Relaxed structures from a DFT study of the reaction SiH4(g) → SiH3* + H* (dissociative adsorption) at two atoms of one trimer (bare As and bare As) on clean InAs(111)B-2×2

They can include metastable forms and reference structures, such as a clean host or a free molecule. Learned potentials proposed many of the starting structures, and made any amorphous part.

A slab (As48H22In36Si), relaxed in r2SCAN+rVV10 with the first 45 atoms held:
107
Lattice="14.8993 0 0 7.4496 12.9031 0 0 0 30" pbc="T T F"
H 3.526 0.086 6
H 5.761 1.204 6
H 13.061 3.011 6
H 10.976 4.388 6
H 13.211 5.505 6
H 5.611 7.312 6
H 18.425 8.689 6
H 5.761 9.806 6
H 13.061 11.613 6
As 4.966 0 6.51
As 12.416 4.301 6.51
As 4.966 8.602 6.51
H 12.416 0 7.4
H 1.242 2.151 7.4
H 8.691 2.151 7.4
H 4.966 4.301 7.4
H 8.691 6.452 7.4
H 16.141 6.452 7.4
H 12.416 8.602 7.4
H 8.691 10.753 7.4
H 16.141 10.753 7.4
In 4.966 0 9.15
In 12.416 0 9.15
In 1.242 2.151 9.15
In 8.691 2.151 9.15
In 4.966 4.301 9.15
In 12.416 4.301 9.15
In 8.691 6.452 9.15
In 16.141 6.452 9.15
In 4.966 8.602 9.15
In 12.416 8.602 9.15
In 8.691 10.753 9.15
In 16.141 10.753 9.15
As 0 0 10.028
As 7.45 0 10.028
As 3.725 2.151 10.028
As 11.175 2.151 10.028
As 7.45 4.301 10.028
As 14.899 4.301 10.028
As 3.725 6.452 10.028
As 11.175 6.452 10.028
As 7.45 8.602 10.028
As 14.899 8.602 10.028
As 11.175 10.753 10.028
As 18.624 10.753 10.028
In 14.809 -0.001 12.628
In 7.36 4.303 12.628
In 14.81 8.603 12.627
In 7.43 0 12.706
In 11.241 2.1 12.658
In 3.792 2.202 12.658
In 14.88 4.301 12.706
In 3.791 6.403 12.658
In 11.24 6.502 12.658
In 7.431 8.602 12.706
In 11.24 10.703 12.658
In 18.691 10.803 12.658
As 2.478 0.001 13.178
As 9.928 4.3 13.178
As 17.376 8.602 13.178
As 9.939 -0.001 13.605
As 2.49 4.302 13.604
As 9.939 8.602 13.606
As 13.672 2.145 13.667
As 6.224 2.156 13.667
As 6.222 6.447 13.668
As 13.672 6.456 13.666
As 13.671 10.748 13.667
As 6.223 10.756 13.668
In 2.485 0.005 15.712
In 9.935 4.297 15.712
In 17.377 8.603 15.712
In 13.552 1.963 16.346
In 6.106 2.34 16.345
In 2.698 4.305 16.298
In 6.102 6.27 16.348
In 13.549 6.637 16.344
In 10.143 8.6 16.302
In 13.546 10.568 16.345
In 21.005 10.935 16.348
In 17.597 12.898 16.299
As 4.838 0.004 16.89
As 1.309 2.044 16.884
As 8.76 2.258 16.884
As 12.288 4.299 16.891
As 8.759 6.337 16.878
As 16.205 6.562 16.883
As 19.731 8.603 16.885
As 16.203 10.642 16.884
As 8.761 10.866 16.877
As 4.952 4.303 17.621
As 12.398 8.601 17.622
As 19.851 12.899 17.622
As 9.217 5.545 19.148
H 7.447 8.592 19.068
As 9.217 11.659 19.146
As 3.924 0.003 19.158
As 1.766 1.25 19.154
As 9.217 3.051 19.155
As 11.374 4.3 19.16
As 16.663 7.353 19.154
As 18.819 8.601 19.154
As 16.663 9.849 19.155
Si 7.458 8.608 20.556
H 8.863 8.614 21.027
H 6.759 9.826 21.03
H 6.762 7.398 21.056

A slab (As48H22In36Si), relaxed in r2SCAN+rVV10 with the first 45 atoms held:
107
Lattice="14.8993 0 0 7.4496 12.9031 0 0 0 30" pbc="T T F"
H 3.526 0.086 6
H 5.761 1.204 6
H 13.061 3.011 6
H 10.976 4.388 6
H 13.211 5.505 6
H 5.611 7.312 6
H 18.425 8.689 6
H 5.761 9.806 6
H 13.061 11.613 6
As 4.966 0 6.51
As 12.416 4.301 6.51
As 4.966 8.602 6.51
H 12.416 0 7.4
H 1.242 2.151 7.4
H 8.691 2.151 7.4
H 4.966 4.301 7.4
H 8.691 6.452 7.4
H 16.141 6.452 7.4
H 12.416 8.602 7.4
H 8.691 10.753 7.4
H 16.141 10.753 7.4
In 4.966 0 9.15
In 12.416 0 9.15
In 1.242 2.151 9.15
In 8.691 2.151 9.15
In 4.966 4.301 9.15
In 12.416 4.301 9.15
In 8.691 6.452 9.15
In 16.141 6.452 9.15
In 4.966 8.602 9.15
In 12.416 8.602 9.15
In 8.691 10.753 9.15
In 16.141 10.753 9.15
As 0 0 10.028
As 7.45 0 10.028
As 3.725 2.151 10.028
As 11.175 2.151 10.028
As 7.45 4.301 10.028
As 14.899 4.301 10.028
As 3.725 6.452 10.028
As 11.175 6.452 10.028
As 7.45 8.602 10.028
As 14.899 8.602 10.028
As 11.175 10.753 10.028
As 18.624 10.753 10.028
In 14.808 0 12.628
In 7.359 4.303 12.628
In 14.808 8.603 12.628
In 7.43 0 12.706
In 11.241 2.101 12.658
In 3.792 2.202 12.658
In 14.88 4.301 12.706
In 3.791 6.403 12.659
In 11.239 6.503 12.658
In 7.43 8.602 12.706
In 11.239 10.704 12.658
In 18.691 10.803 12.658
As 2.477 0.002 13.177
As 9.927 4.301 13.178
As 17.375 8.603 13.177
As 9.939 0 13.605
As 2.49 4.302 13.604
As 9.938 8.602 13.606
As 13.672 2.146 13.667
As 6.223 2.155 13.667
As 6.222 6.448 13.668
As 13.671 6.456 13.666
As 13.671 10.749 13.667
As 6.222 10.757 13.668
In 2.486 0.006 15.711
In 9.935 4.298 15.712
In 17.375 8.604 15.711
In 13.551 1.962 16.346
In 6.104 2.339 16.345
In 2.697 4.306 16.298
In 6.102 6.271 16.348
In 13.548 6.637 16.343
In 10.141 8.602 16.303
In 13.546 10.567 16.345
In 21.002 10.934 16.348
In 17.596 12.9 16.299
As 4.837 0.003 16.891
As 1.308 2.045 16.881
As 8.759 2.259 16.883
As 12.288 4.298 16.889
As 8.758 6.338 16.877
As 16.203 6.563 16.881
As 19.729 8.602 16.884
As 16.202 10.643 16.884
As 8.759 10.868 16.875
As 4.951 4.303 17.621
As 12.397 8.601 17.621
As 19.85 12.9 17.622
As 9.218 5.546 19.147
H 7.493 8.614 19.081
As 9.213 11.661 19.146
As 3.921 0.003 19.159
As 1.765 1.252 19.152
As 9.216 3.052 19.154
As 11.374 4.299 19.159
As 16.661 7.354 19.151
As 18.817 8.6 19.154
As 16.662 9.85 19.154
Si 7.456 8.595 20.568
H 6.767 7.361 21.016
H 6.719 9.789 21.048
H 8.845 8.615 21.086

A slab (As48H22In36Si), relaxed in r2SCAN+rVV10 with the first 45 atoms held:
107
Lattice="14.8993 0 0 7.4496 12.9031 0 0 0 30" pbc="T T F"
H 3.526 0.086 6
H 5.761 1.204 6
H 13.061 3.011 6
H 10.976 4.388 6
H 13.211 5.505 6
H 5.611 7.312 6
H 18.425 8.689 6
H 5.761 9.806 6
H 13.061 11.613 6
As 4.966 0 6.51
As 12.416 4.301 6.51
As 4.966 8.602 6.51
H 12.416 0 7.4
H 1.242 2.151 7.4
H 8.691 2.151 7.4
H 4.966 4.301 7.4
H 8.691 6.452 7.4
H 16.141 6.452 7.4
H 12.416 8.602 7.4
H 8.691 10.753 7.4
H 16.141 10.753 7.4
In 4.966 0 9.15
In 12.416 0 9.15
In 1.242 2.151 9.15
In 8.691 2.151 9.15
In 4.966 4.301 9.15
In 12.416 4.301 9.15
In 8.691 6.452 9.15
In 16.141 6.452 9.15
In 4.966 8.602 9.15
In 12.416 8.602 9.15
In 8.691 10.753 9.15
In 16.141 10.753 9.15
As 0 0 10.028
As 7.45 0 10.028
As 3.725 2.151 10.028
As 11.175 2.151 10.028
As 7.45 4.301 10.028
As 14.899 4.301 10.028
As 3.725 6.452 10.028
As 11.175 6.452 10.028
As 7.45 8.602 10.028
As 14.899 8.602 10.028
As 11.175 10.753 10.028
As 18.624 10.753 10.028
In 14.81 0.002 12.628
In 7.359 4.301 12.627
In 14.81 8.602 12.628
In 7.431 -0.001 12.706
In 11.241 2.102 12.658
In 3.79 2.201 12.658
In 14.88 4.301 12.707
In 3.79 6.402 12.658
In 11.241 6.501 12.659
In 7.432 8.601 12.706
In 11.241 10.702 12.658
In 18.691 10.804 12.658
As 2.478 0 13.179
As 9.926 4.301 13.179
As 17.377 8.604 13.178
As 9.94 0 13.604
As 2.489 4.301 13.606
As 9.94 8.601 13.605
As 13.672 2.146 13.668
As 6.222 2.154 13.665
As 6.222 6.447 13.665
As 13.673 6.455 13.668
As 13.673 10.747 13.668
As 6.224 10.757 13.665
In 9.93 4.3 15.713
In 17.386 8.605 15.712
In 9.938 12.896 15.713
In 10.148 0.001 16.298
In 13.55 1.969 16.347
In 6.1 2.334 16.343
In 2.693 4.303 16.302
In 6.099 6.265 16.343
In 13.553 6.634 16.348
In 10.149 8.599 16.3
In 13.553 10.563 16.347
In 21.005 10.94 16.342
As 1.309 2.036 16.873
As 8.755 2.259 16.88
As 12.281 4.301 16.889
As 8.755 6.341 16.881
As 16.21 6.565 16.879
As 19.74 8.604 16.887
As 16.209 10.643 16.883
As 8.761 10.859 16.885
As 12.289 12.899 16.893
As 12.403 0 17.619
As 4.949 4.299 17.619
As 12.402 8.599 17.624
H 14.948 4.281 19.03
As 1.767 1.247 19.145
As 16.674 7.356 19.149
As 3.924 0 19.162
As 9.208 3.052 19.151
As 11.363 4.3 19.157
As 9.206 5.547 19.152
As 18.829 8.604 19.157
As 16.671 9.851 19.153
As 9.216 11.656 19.156
Si 14.938 4.285 20.518
H 14.215 3.081 20.993
H 16.339 4.263 21.005
H 14.252 5.51 20.994

A slab (As48H22In36Si), relaxed in r2SCAN+rVV10 with the first 45 atoms held:
107
Lattice="14.8993 0 0 7.4496 12.9031 0 0 0 30" pbc="T T F"
H 3.526 0.086 6
H 5.761 1.204 6
H 13.061 3.011 6
H 10.976 4.388 6
H 13.211 5.505 6
H 5.611 7.312 6
H 18.425 8.689 6
H 5.761 9.806 6
H 13.061 11.613 6
As 4.966 0 6.51
As 12.416 4.301 6.51
As 4.966 8.602 6.51
H 12.416 0 7.4
H 1.242 2.151 7.4
H 8.691 2.151 7.4
H 4.966 4.301 7.4
H 8.691 6.452 7.4
H 16.141 6.452 7.4
H 12.416 8.602 7.4
H 8.691 10.753 7.4
H 16.141 10.753 7.4
In 4.966 0 9.15
In 12.416 0 9.15
In 1.242 2.151 9.15
In 8.691 2.151 9.15
In 4.966 4.301 9.15
In 12.416 4.301 9.15
In 8.691 6.452 9.15
In 16.141 6.452 9.15
In 4.966 8.602 9.15
In 12.416 8.602 9.15
In 8.691 10.753 9.15
In 16.141 10.753 9.15
As 0 0 10.028
As 7.45 0 10.028
As 3.725 2.151 10.028
As 11.175 2.151 10.028
As 7.45 4.301 10.028
As 14.899 4.301 10.028
As 3.725 6.452 10.028
As 11.175 6.452 10.028
As 7.45 8.602 10.028
As 14.899 8.602 10.028
As 11.175 10.753 10.028
As 18.624 10.753 10.028
In 14.802 0.003 12.628
In 7.361 4.309 12.633
In 14.798 8.594 12.63
In 11.247 10.73 12.645
In 18.697 10.772 12.645
In 7.42 0.005 12.698
In 11.231 2.128 12.664
In 3.798 2.207 12.662
In 14.884 4.305 12.713
In 3.806 6.398 12.663
In 11.233 6.489 12.662
In 7.431 8.589 12.699
As 2.471 0.015 13.18
As 17.368 8.585 13.179
As 9.91 4.309 13.277
As 9.95 8.625 13.539
As 17.397 12.885 13.528
As 2.493 4.304 13.614
As 6.23 2.159 13.682
As 13.664 2.152 13.676
As 6.23 6.446 13.697
As 13.661 6.447 13.69
As 6.226 10.746 13.652
As 13.674 10.754 13.656
In 2.46 0.022 15.714
In 17.358 8.574 15.713
In 9.902 4.34 15.826
In 10.115 8.629 16.214
In 17.594 12.823 16.185
In 2.697 4.305 16.309
In 13.518 10.548 16.327
In 20.998 10.896 16.324
In 13.541 1.911 16.351
In 6.092 2.307 16.372
In 6.132 6.267 16.399
In 13.519 6.664 16.377
As 8.767 2.142 16.843
As 1.29 2.052 16.905
As 16.182 6.55 16.91
As 19.71 8.582 16.891
As 16.18 10.618 16.861
As 8.743 10.879 16.868
As 12.261 12.891 16.893
As 12.304 4.274 16.958
As 8.771 6.456 16.963
As 4.95 4.286 17.636
As 12.335 8.619 17.62
As 19.811 12.846 17.583
As 10.923 4.404 19.012
H 10.547 1.411 19.078
As 16.65 9.866 19.14
As 9.191 11.645 19.147
As 1.747 1.239 19.167
As 9.41 2.435 19.19
As 9.631 6.362 19.239
As 16.651 7.37 19.17
As 18.806 8.618 19.162
As 11.349 12.888 19.162
H 13.115 2.898 20.641
H 13.442 5.323 20.582
Si 12.47 4.224 20.782
H 11.767 4.346 22.079

A slab (As48H22In36Si), relaxed in r2SCAN+rVV10 with the first 45 atoms held:
107
Lattice="14.8993 0 0 7.4496 12.9031 0 0 0 30" pbc="T T F"
H 3.526 0.086 6
H 5.761 1.204 6
H 13.061 3.011 6
H 10.976 4.388 6
H 13.211 5.505 6
H 5.611 7.312 6
H 18.425 8.689 6
H 5.761 9.806 6
H 13.061 11.613 6
As 4.966 0 6.51
As 12.416 4.301 6.51
As 4.966 8.602 6.51
H 12.416 0 7.4
H 1.242 2.151 7.4
H 8.691 2.151 7.4
H 4.966 4.301 7.4
H 8.691 6.452 7.4
H 16.141 6.452 7.4
H 12.416 8.602 7.4
H 8.691 10.753 7.4
H 16.141 10.753 7.4
In 4.966 0 9.15
In 12.416 0 9.15
In 1.242 2.151 9.15
In 8.691 2.151 9.15
In 4.966 4.301 9.15
In 12.416 4.301 9.15
In 8.691 6.452 9.15
In 16.141 6.452 9.15
In 4.966 8.602 9.15
In 12.416 8.602 9.15
In 8.691 10.753 9.15
In 16.141 10.753 9.15
As 0 0 10.028
As 7.45 0 10.028
As 3.725 2.151 10.028
As 11.175 2.151 10.028
As 7.45 4.301 10.028
As 14.899 4.301 10.028
As 3.725 6.452 10.028
As 11.175 6.452 10.028
As 7.45 8.602 10.028
As 14.899 8.602 10.028
As 11.175 10.753 10.028
As 18.624 10.753 10.028
In 14.8 0.004 12.629
In 7.362 4.308 12.634
In 14.795 8.592 12.63
In 11.247 10.729 12.644
In 18.696 10.77 12.646
In 7.42 0.005 12.698
In 11.23 2.128 12.664
In 3.797 2.207 12.662
In 14.884 4.307 12.713
In 3.805 6.398 12.663
In 11.233 6.487 12.662
In 7.431 8.591 12.699
As 2.47 0.014 13.178
As 17.366 8.584 13.179
As 9.91 4.308 13.28
As 9.95 8.625 13.539
As 17.397 12.885 13.527
As 2.492 4.303 13.614
As 6.228 2.158 13.681
As 13.663 2.153 13.677
As 6.229 6.447 13.694
As 13.659 6.446 13.694
As 6.225 10.747 13.653
As 13.674 10.754 13.654
In 2.461 0.022 15.712
In 17.356 8.574 15.713
In 9.91 4.343 15.831
In 10.113 8.634 16.214
In 17.593 12.828 16.185
In 2.697 4.306 16.311
In 13.518 10.547 16.325
In 20.991 10.895 16.325
In 13.543 1.91 16.352
In 6.09 2.308 16.37
In 6.134 6.265 16.394
In 13.513 6.662 16.383
As 8.765 2.145 16.84
As 1.29 2.052 16.903
As 16.177 6.55 16.908
As 19.709 8.58 16.889
As 16.179 10.621 16.857
As 8.739 10.881 16.865
As 12.262 12.89 16.89
As 12.306 4.271 16.977
As 8.77 6.459 16.959
As 4.951 4.288 17.635
As 12.332 8.622 17.62
As 19.808 12.848 17.583
As 10.906 4.405 19.023
H 10.537 1.41 19.082
As 16.647 9.869 19.136
As 9.193 11.643 19.144
As 1.75 1.238 19.165
As 9.398 2.432 19.19
As 9.611 6.359 19.24
As 16.644 7.372 19.168
As 18.802 8.618 19.159
As 11.351 12.885 19.159
H 13.386 5.313 20.675
H 13 2.899 20.795
Si 12.379 4.242 20.857
H 11.61 4.422 22.108

A slab (As48H22In36Si), relaxed in r2SCAN+rVV10 with the first 45 atoms held:
107
Lattice="14.8993 0 0 7.4496 12.9031 0 0 0 30" pbc="T T F"
H 3.526 0.086 6
H 5.761 1.204 6
H 13.061 3.011 6
H 10.976 4.388 6
H 13.211 5.505 6
H 5.611 7.312 6
H 18.425 8.689 6
H 5.761 9.806 6
H 13.061 11.613 6
As 4.966 0 6.51
As 12.416 4.301 6.51
As 4.966 8.602 6.51
H 12.416 0 7.4
H 1.242 2.151 7.4
H 8.691 2.151 7.4
H 4.966 4.301 7.4
H 8.691 6.452 7.4
H 16.141 6.452 7.4
H 12.416 8.602 7.4
H 8.691 10.753 7.4
H 16.141 10.753 7.4
In 4.966 0 9.15
In 12.416 0 9.15
In 1.242 2.151 9.15
In 8.691 2.151 9.15
In 4.966 4.301 9.15
In 12.416 4.301 9.15
In 8.691 6.452 9.15
In 16.141 6.452 9.15
In 4.966 8.602 9.15
In 12.416 8.602 9.15
In 8.691 10.753 9.15
In 16.141 10.753 9.15
As 0 0 10.028
As 7.45 0 10.028
As 3.725 2.151 10.028
As 11.175 2.151 10.028
As 7.45 4.301 10.028
As 14.899 4.301 10.028
As 3.725 6.452 10.028
As 11.175 6.452 10.028
As 7.45 8.602 10.028
As 14.899 8.602 10.028
As 11.175 10.753 10.028
As 18.624 10.753 10.028
In 7.377 4.301 12.632
In 3.765 6.412 12.645
In 14.8 8.599 12.632
In 22.282 12.884 12.617
In 11.22 2.123 12.664
In 3.805 2.209 12.661
In 14.882 4.314 12.699
In 11.235 6.507 12.664
In 7.441 8.597 12.699
In 11.235 10.689 12.663
In 18.692 10.812 12.658
In 14.874 12.902 12.713
As 2.496 0.001 13.18
As 17.367 8.617 13.18
As 9.93 4.321 13.28
As 9.937 0.01 13.614
As 13.682 2.132 13.593
As 2.485 4.304 13.594
As 6.197 6.45 13.604
As 9.935 8.596 13.636
As 6.237 2.161 13.691
As 13.666 6.452 13.685
As 13.667 10.746 13.676
As 6.23 10.75 13.654
In 2.52 0.008 15.713
In 17.372 8.634 15.714
In 9.912 4.348 15.83
In 13.618 1.928 16.235
In 2.726 4.321 16.283
In 6.085 6.31 16.262
In 21.038 10.924 16.326
In 17.644 12.884 16.305
In 6.096 2.38 16.378
In 13.58 6.634 16.376
In 10.128 8.576 16.355
In 13.545 10.57 16.356
As 4.86 0.018 16.917
As 1.341 2.053 16.862
As 12.381 4.236 16.859
As 16.23 6.579 16.888
As 19.726 8.628 16.876
As 16.204 10.663 16.906
As 8.787 10.877 16.885
As 8.77 2.232 16.956
As 8.649 6.388 16.963
As 12.464 0.007 17.587
As 4.967 4.367 17.62
As 12.412 8.598 17.638
As 9.349 3.494 19.015
As 1.758 1.27 19.141
H 12.128 2.333 19.096
As 3.917 0.023 19.176
As 11.804 3.829 19.206
As 8.306 5.595 19.24
As 16.691 7.368 19.159
As 18.843 8.621 19.154
As 16.679 9.862 19.169
As 9.21 11.679 19.158
H 9.469 0.814 20.607
H 7.261 1.869 20.647
Si 8.719 2.078 20.792
H 9.053 2.718 22.084
